Computed values

- O vacancy near the amorphous SiO2/β-Ga2O3(-201) interface, 0.4 Å into the amorphous SiO2 from interface 2, at a site bonded to 2 Ga + 1 Si: DFT-HSE06 (remark: one site in one model; this method missed its lab check; includes rebonding) vertical level above valence band of β-Ga2O3 (charge +1 to 0) 4.67 eV, E_relax after vertical transition (+1 → 0) 1.03 eV, vertical level above valence band of β-Ga2O3 (charge 0 to +1) 2.00 eV, E_relax after vertical transition (0 → +1) 1.64 eV, total mass-weighted displacement, +1/0 6.5 amu^½ Å